monoclinic Fe5Ni7 [C2/m, No. 12] was studied in r²SCAN+rVV10, where its shear modulus equals 72 GPa and its Young's modulus equals 194 GPa.

Within DFT-r2SCAN, hexagonal ZrTiInN [P6_3mc, No. 186] is found to have a shear modulus of 92 GPa and a Young's modulus of 229 GPa.

The (111) surface of Nb4Ni2C [Fd-3m] was studied in DFT-r2SCAN (remark: on the NbNi side of (111), O next to Nb, H to Nb and Ni), where its activation barrier Ea for H2O(ads) dissociation calculated with the r2SCAN functional equals 0.32 eV, its dissociative chemisorption energy of H2O with fragments on neighbouring sites at the r²SCAN level equals -2.28 eV and its TS energy for H2O bond scission calculated with the r2SCAN meta-GGA equals -0.792 eV.

HgWO4 [C2/c] was studied in DFT-HSE06, where its E_form equals -1.54 eV atom⁻¹. In experiments on it, the formation enthalpy is -937 kJ/mol (298 K).

Within the study of doping limits (r²SCAN, against HSE06's band edges), tetragonal SrLaAlO4 [I4mm, No. 107] is found to have an n-type doping limit below the conduction band minimum of 0.35 eV and a p-type dopability limit above the valence band edge of 1.50 eV.

tetragonal SrCu4Au8(112) [I4/mmm, No. 139] was studied in DFT-r2SCAN, where its electron work function equals 4.39 eV.

monoclinic ScHf3S6 [C2/m, No. 12] was studied in r²SCAN+rVV10, where its density equals 6.45 g/cm^3, its E_hull (compound itself excluded from the hull) equals 1 meV/atom, its E_coh equals 6.18 eV atom⁻¹ and its N(EF) equals 0.42 per eV per atom.

Within the study of doping limits (r²SCAN+rVV10, against HSE06's band edges), monoclinic Cd2ZnSe3 [Cc, No. 9] is found to have an n-type doping limit below the conduction band minimum of -0.63 eV, a p-type dopability limit above the valence band edge of -0.25 eV and a minimum of the electron and hole doping limits of -0.63 eV.

A chlorine interstitial defect in WC-type VN was studied in DFT-r2SCAN, where its E_bind (single Cl interstitial) equals -11.56 eV, its relaxation volume of one Cl interstitial equals 21.8 Å³ and its ΔM_tot of the cell on adding one Cl atom equals 0.00 Bohr magnetons.

Within DFT-PBEsol, cubic Hf6Os7Al16 [Fm-3m, No. 225] is found to have a magnetic moment of 0.00 μB per atom.

tetragonal NdZnAsO [P4/nmm, No. 129] was studied in r²SCAN+rVV10, where its shear modulus equals 44 GPa and its Young's modulus equals 112 GPa.

Y3VO6 [R-3] was studied in DFT-HSE06, where its calculated energy gap equals 3.09 eV.

MgIn [Pm] (no spin) was studied in DFT-r2SCAN, where its density equals 5.07 g/cm^3, its E_coh equals 2.18 eV atom⁻¹ and its N(EF) equals 0.373 per eV per atom.

Within DFT-r2SCAN, cubic VFe2Be(100) [Fm-3m, No. 225] is found to have a r²SCAN adsorption energy of O of -2.07 eV.

Within DFT-r2SCAN, orthorhombic Al2HfO5 [Cmcm, No. 63] is found to have a V/N of 11.0 A^3/atom.

Within DFT-r2SCAN, pyrochlore Cd2Sb2O7 is found to have a V/N of 12.4 A^3/atom.